{"compound": "Co2B", "space_group": "I4/mcm", "system": "uniaxial [110] strain of +1%, laterally clamped", "method": "optB86b-vdW", "net magnetization [μ_B/atom]": 0.58, "observed": "unstrained Co2B (I4/mcm): saturation moment per atom 0.507 μB (printed per 3d atom)"}
{"compound": "AlB5N6", "space_group": "P3m1", "system": "under biaxial strain of -1.2% in the (10-10) plane", "method": "GFN1-xTB (tight binding)", "total energy per atom referenced to zero strain [meV/atom]": 4.734, "mean in-plane stress σ_∥ (positive = tensile) [GPa]": -9.556}